Computed values

near-interfacial V_O in Si0.75Ge0.25(001)/SiO2/HfO2 (Si0.75Ge0.25 pseudomorphic to Si), in amorphous SiO2, 1.3 Å from interface 1, where SiO2 meets the top (001) surface of Si0.75Ge0.25 by DFT (r2SCAN) (remark: one site in one model; shallow levels aren't counted) → defect charge q stable over the whole Si0.75Ge0.25 bandgap 0.00 e